Computed values

PbSSeSn, nanosheet, +1.5% equibiaxial in-plane strain
functional: r²SCAN
remark: doubtful
electron affinity: 2.58 eV

BiSb5Se9, nanosheet, +2.4% in-plane uniaxial strain perpendicular to the shortest lattice vector
functional: GGA-PBEsol
electron affinity: 5.10 eV

CaSnO2, sheet, +0.8% biaxial strain in its plane
functional: GGA-PBE
electron affinity: 2.00 eV

Bi2SeTe2, nanosheet
functional: revPBE
electron affinity: 4.05 eV

Al2SeS, sheet, +0.75% biaxial strain in its plane
functional: HSE
electron affinity: 3.76 eV

HfS4Zr, nanosheet, +3% equibiaxial in-plane strain
functional: HSE
electron affinity: 4.85 eV

Sb2Se2Te, sheet, +1.5% uniaxial strain in its plane, at right angles to a shortest lattice vector
functional: GGA-PBE
electron affinity: 4.86 eV

Se2Zr, nanosheet
functional: GGA-PBEsol
electron affinity: 5.20 eV

GaSe, nanosheet
functional: PBE+D4
electron affinity: 3.72 eV

SSeSn, nanosheet
functional: r²SCAN
electron affinity: 5.30 eV

Se2Sn, nanosheet
functional: r²SCAN
electron affinity: 5.31 eV

I4SnZn, nanosheet
functional: HSE
electron affinity: 3.70 eV

GeSe4Sn, nanosheet
functional: GGA-PBEsol
electron affinity: 5.52 eV

Mo3O12W, nanosheet, -1% equibiaxial in-plane strain
functional: GGA-PBE
remark: doubtful
electron affinity: 6.99 eV

SnS2, sheet
functional: GGA-PBE
electron affinity: 5.26 eV

BiI6Sb, nanosheet
functional: DFT-LDA
electron affinity: 4.15 eV

SSeW, nanosheet
functional: GGA-PBE
remark: doubtful
electron affinity: 3.36 eV

S2W, nanosheet
functional: DFT-LDA
electron affinity: 3.94 eV

NbReS6W, nanosheet, +1% in-plane uniaxial strain perpendicular to the shortest lattice vector, other dimensions fixed
functional: HSE06@PBE
remark: doubtful: the step to a band edge, which was taken from another method's bands, may not hold here
electron affinity: 4.14 eV

BiSbTe3, sheet
functional: TPSS
remark: doubtful
electron affinity: 4.41 eV

Ga2SeTe, nanosheet, +2% equibiaxial in-plane strain
functional: DFT-LDA
remark: doubtful
electron affinity: 4.76 eV

CaHBr, sheet
functional: GGA-PBE
electron affinity: 2.83 eV

MgO3Pb2, nanosheet, at the lattice parameters of MgSn2O3
functional: PBE+D3(BJ)
electron affinity: 1.98 eV

AlBSb2, nanosheet
functional: PBE+D3
electron affinity: 4.22 eV

BaBi2Te4, sheet
functional: GGA-PBE
electron affinity: 4.59 eV

Pb2SSe, nanosheet
functional: rSCAN
remark: doubtful
electron affinity: 2.90 eV

SbInSeTe2, sheet
functional: PW91
remark: doubtful
electron affinity: 4.05 eV

Mo2SeTe3, nanosheet
functional: r²SCAN
remark: doubtful
electron affinity: 3.93 eV

PtS4Se2Sn2, nanosheet, +1.6% equibiaxial in-plane strain
functional: r²SCAN
electron affinity: 4.88 eV

BiInSe3, nanosheet, +1.2% in-plane uniaxial strain perpendicular to the shortest lattice vector
functional: GGA-PBE
electron affinity: 5.07 eV

HfTiS2Se2, sheet, +1.6% biaxial strain in its plane
functional: optB86b-vdW
electron affinity: 5.60 eV

Bi2GeTe4, nanosheet
functional: GGA-PBE
remark: doubtful
electron affinity: 4.70 eV